Computed values

Y2ZnGe3 in #187 by r²SCAN+SOC → density of states N(E) averaged over approximately EF ± 0.2 eV 0.251 states/eV per atom
YTi2Ru3 in P4/mmm by DFT-PBEsol → density of states N(E) averaged over approximately EF ± 0.2 eV 0.355 states/eV per atom, Voigt–Reuss–Hill shear modulus 79.37 GPa, polycrystalline Young's modulus (Hill) 208.4 GPa, second-order elastic constant C11 350.0 GPa, second-order elastic constant C12 97.94 GPa, second-order elastic constant C13 114.2 GPa